Computed values

Formula & Space group & System & Method & Remark & Result \\
\hline
C10H14DyN3O10 & P-1 & - & HSE06 & 4f levels left out & theoretical band gap 3.50 eV \\
FeHf$_{6}$In$_{2}$ & #189 & - & r2SCAN & - & formation energy -0.19 eV per atom \\
Cs2Mo4O13 & P-1 & - & r2SCAN shifted to the HSE06 gap & - & refractive index at 589 nm (at 12° from a) 2.01; refractive index at 589 nm (nearly perpendicular to the ac plane) 2.05; refractive index at 589 nm (at 25° from c) 2.05 \\
BiLi$_{3}$O$_{6}$Zn$_{2}$ & #12 & - & r2SCAN & - & mean Bader basin volume (Li) 3.1 Å³; mean Bader basin volume (Bi) 11.9 Å³; mean Bader basin volume (Zn) 8.7 Å³; mean Bader basin volume (O) 13.6 Å³ \\
As$_{2}$Sc$_{3}$ & #62 & - & r2SCAN & - & log moment slope with log volume 0.66; hydrostatic bulk modulus 90.5 GPa \\
Ir$_{4}$NiRu & #47 & 99Ru Mössbauer resonance & r2SCAN & - & isomer shift against Ru metal (Ru) -0.15 mm/s; quadrupole coupling (Ru) 0.18 mm/s; field gradient Vzz (Ru) 2.29 ×10²¹ V/m²; field gradient's asymmetry (Ru) 0.31 \\
I$_{2}$O$_{2}$Pb$_{3}$ & #62 & - & r2SCAN+rVV10 & - & bulk over shear modulus 2.35; longitudinal sound speed 2.26 km/s; transverse sound speed 1.18 km/s; mean sound speed 1.32 km/s; Debye temperature 128 K; minimum lattice thermal conductivity 0.28 W/(m K) \\
Ca$_{3}$Mn$_{5}$O$_{24}$Sr$_{5}$Ti$_{3}$ & #1 & - & r2SCAN+U shifted to the HSE06 gap & - & refractive index at long wavelengths 2.44; electronic permittivity 5.95; refractive index at 589 nm 2.69; birefringence at long wavelengths 0.031; birefringence at 589 nm 0.096; onset of direct absorption at 1 per μm 2.35 eV \\
ScGeMoO6 & P42nm & - & r2SCAN+U & - & largest spin moment within a sphere 0.55 μB; mean spin splitting in the top 1 eV of filled states 0.015 eV; mean spin splitting in the bottom 1 eV of empty states 0.060 eV; best other order less best altermagnet 0.4 meV per magnetic atom \\
Ca2RhO4 & I41/acd & - & r2SCAN & - & magnetisation 0.13 T; spin polarisation at Fermi level -100 % \\
CaBiO(CO3)F & Pcca & - & r2SCAN shifted to the HSE06 gap + spin-orbit coupling & - & refractive index at 589 nm (along a) 2.03; refractive index at 589 nm (along b) 1.97; refractive index at 589 nm (along c) 2.02 \\
LaPdBi & F-43m & - & r2SCAN+rVV10 & - & mean Bader charge (La) 1.53 e; mean Bader charge (Pd) -0.88 e; mean Bader charge (Bi) -0.64 e \\
CoFeCm$_{2}$O$_{6}$ & #14 & - & r2SCAN+U & - & mean Bader charge (Co) 1.53 e; mean Bader charge (Fe) 1.88 e; mean Bader charge (Cm) 2.13 e; mean Bader charge (O) -1.28 e \\
Au$_{6}$CuZn$_{5}$ & #65 & - & r2SCAN & - & states at Fermi level with spin-orbit coupling 0.24 per eV per atom \\
Br$_{6}$Cu$_{2}$Sb & #12 & - & r2SCAN+U+rVV10 & - & states at Fermi level with spin-orbit coupling 0.42 per eV per atom \\
CaCoIrSi$_{2}$ & #119 & - & r2SCAN & - & formation energy -0.79 eV per atom \\
Y3Au4Ga2 & C2/m & - & r2SCAN & - & volume 20.9 Å³ per atom \\
Cs2RbTl3Cl6 & C2/m & - & r2SCAN+rVV10 & - & theoretical least direct gap 3.90 eV; theoretical band gap with spin-orbit coupling 3.59 eV \\
Cr$_{3}$Ta$_{4}$ & #191 & - & r2SCAN & - & mean Bader basin volume (Ta) 16.9 Å³; mean Bader basin volume (Cr) 13.5 Å³ \\
GdWO4Br & P-1 & - & r2SCAN & - & nearest neighbours (W–O) 1.76 Å; nearest neighbours (Gd–O) 2.30 Å; nearest neighbours (Gd–Br) 2.93 Å \\
Rb$_{3}$LiTl$_{4}$Cl$_{8}$ & C2/m & - & r2SCAN+rVV10 & - & volume 31.7 Å³ per atom \\
Ru2GaAs & P4/mmm & - & r2SCAN & - & states at the Fermi level per eV per atom of its element (Ru 4d) 0.29; states at the Fermi level per eV per atom of its element (Ga 4s) 0.022; states at the Fermi level per eV per atom of its element (Ga 4p) 0.079; states at the Fermi level per eV per atom of its element (As 4s) 0.075; states at the Fermi level per eV per atom of its element (As 4p) 0.10 \\
Au$_{8}$YZn$_{2}$ & #12 & - & r2SCAN & - & resistivity times mean free path along worst axis 21.8 ×10⁻¹⁶ Ω m² \\
Al$_{3}$Co$_{2}$Cu & #123 & - & r2SCAN & - & shear modulus 102 GPa; Young's modulus 253 GPa; Poisson ratio 0.24; density 6.10 g/cm³; hydrostatic bulk modulus 161 GPa; universal anisotropy index 0.84 \\
EuGe$_{2}$Rh$_{2}$ & #139 & - & r2SCAN & - & mean Bader basin volume (Eu) 18.8 Å³; mean Bader basin volume (Rh) 18.9 Å³; mean Bader basin volume (Ge) 17.5 Å³ \\
Sc2MgAu4Ga & R-3m & - & r2SCAN & - & permittivity at 633 nm (ε1) -8.4; permittivity at 633 nm (ε2) 11 \\
GdSn$_{6}$V$_{6}$ & #191 & - & r2SCAN & - & formation energy -0.28 eV per atom \\
MnPtTiO6 & P-31c & - & r2SCAN+U & - & largest spin moment within a sphere 2.63 μB; mean spin splitting in the top 1 eV of filled states 0.030 eV; mean spin splitting in the bottom 1 eV of empty states 0.021 eV; best other order less best altermagnet 1.6 meV per magnetic atom \\
GeMn$_{2}$W & #139 & - & r2SCAN & - & interband ε2 (3 eV) 17; interband ε2 (5 eV) 12 \\
Sc4Hf3O12 & P1 & - & r2SCAN & - & electron density of states mass 4.0 m_e; effective density of conduction states at 300 K 2e+20 per cm³; distance to the next conduction band 0.02 eV; hole mass 7.4 m_e; hole density of states mass 10 m_e; effective density of valence states at 300 K 8.2e+20 per cm³ \\
Cs$_{3}$Cu$_{5}$O$_{4}$ & #14 & - & r2SCAN shifted to the HSE06 gap & - & refractive index at 589 nm (perpendicular to the ab plane) 2.01; refractive index at 589 nm (along b) 2.04; refractive index at 589 nm (along a) 2.05 \\
Pd$_{9}$V$_{2}$Y & #123 & - & r2SCAN & - & states at the Fermi level 0.49 per eV per atom \\